We ran DFT (r2SCAN) on the (100) surface of A15 Mo$_3$Pt (space group Pm$\bar{3}$n, No. 223) (outermost layer half a plane of Mo, subsurface Mo$_2$Pt) and found that its E$_{vac}$ − E$_F$ is 4.46 eV.
We ran DFT (r2SCAN) on the (001) surface of Mn$_3$Co$_4$Ge (space group I4/mmm, No. 139) (outermost layer MnGe, subsurface 2 Co) and found that its E$_{vac}$ − E$_F$ is 3.69 eV.
We ran DFT (r2SCAN) on the (20$\bar{1}$) surface of Er$_3$CoSi$_3$ (space group C2/m, No. 12) (outermost layer Er, subsurface Er$_2$Si) and found that its E$_{vac}$ − E$_F$ is 2.65 eV.
When the (110) surface of cubic BaVO$_3$ (outermost layer half a plane of O, subsurface BaVO) is calculated with DFT (r2SCAN), the E$_{vac}$ − E$_F$ is 3.82 eV.
When the (010) surface of Mo$_2$C (space group Pbcn, No. 60) (outermost layer Mo$_2$C, subsurface Mo$_2$C) is calculated with DFT (r2SCAN), the E$_{vac}$ − E$_F$ is 4.31 eV. In the lab, Mo2C (phase not stated) shows a work function of 4.74 eV.
We ran DFT (r2SCAN) on the (10$\bar{1}$1) surface of TaRu$_7$ (space group P$\bar{6}$m2, No. 187) (outermost layer half a plane of Ru, subsurface 2 Ru and TaRu) and found that its E$_{vac}$ − E$_F$ is 4.49 eV.
We ran DFT (r2SCAN) on the (103) surface of Ba3Ru2O7 (space group I4/mmm) (ending in O over RuO) and found that its E$_{vac}$ − E$_F$ is 4.48 eV.
We ran DFT (r2SCAN) on the (11-20) surface of SrNi2Al9 (space group P6/mmm) (ending in half a plane of Al over 2 Al and SrNi2Al3) and found that its E$_{vac}$ − E$_F$ is 4.36 eV.
When the (100) surface of half-Heusler YNiBi (space group F$\bar{4}$3m, No. 216) (outermost layer YBi, subsurface Ni) is calculated with DFT (r2SCAN), the E$_{vac}$ − E$_F$ is 3.03 eV.
When the (100) surface of FeCoSn$_2$ (space group P2/m, No. 10) (outermost layer half a plane of FeCo, subsurface 3 Sn) is calculated with DFT (r2SCAN), the E$_{vac}$ − E$_F$ is 4.15 eV.
When the (001) surface of Mg$_6$GaGe$_2$ (space group Immm, No. 71) (outermost layer half a plane of Mg$_2$Ga, subsurface Mg$_2$Ge) is calculated with DFT (r2SCAN), the E$_{vac}$ − E$_F$ is 3.80 eV.
When the (10$\bar{1}$0) surface of DyCuPb (space group P6$_3$mc, No. 186) (outermost layer CuPb, subsurface 2 Dy) is calculated with DFT (r2SCAN), the E$_{vac}$ − E$_F$ is 4.42 eV.
We ran DFT (r2SCAN) on the (001) surface of FeNi$_5$ (space group Cmmm, No. 65) (outermost layer FeNi$_2$, subsurface 3 Ni) and found that its E$_{vac}$ − E$_F$ is 4.82 eV.
When the (100) surface of NaV$_3$(PO$_4$)$_3$ (space group Ima2, No. 46) (outermost layer half a plane of O, subsurface half a plane of NaPO$_2$, half a plane of O and VO$_2$) is calculated with DFT (r2SCAN), the E$_{vac}$ − E$_F$ is 5.01 eV.
When the (10$\bar{1}$1) surface of CuGePS (space group R3m, No. 160) (outermost layer half a plane of S, subsurface Ge) is calculated with DFT (r2SCAN), the E$_{vac}$ − E$_F$ is 4.64 eV.
When the (100) surface of Sr$_2$CaMg (space group P4mm, No. 99) (outermost layer SrCa, subsurface SrMg) is calculated with DFT (r2SCAN), the E$_{vac}$ − E$_F$ is 2.74 eV.